According to r2SCAN meta-GGA, CdHg4SeTe4 in R3m (+3% biaxial strain in the (11-20) plane) has a strain along the (11-20) plane normal of -2.606 %.